Simulation summary

ZnSiP2 [Pmm2]
functional: DFT-HSE06
remark: doubtful: it includes the strain energy of another functional's geometry
energy relative to the I-42d order: 54.28 meV/atom